Computed values

* LiAu2As2 (I4/mmm), on the lattice of LiAu2P2: PBEsol DOS within ~0.2 eV of E$_F$ 0.206 states/eV per atom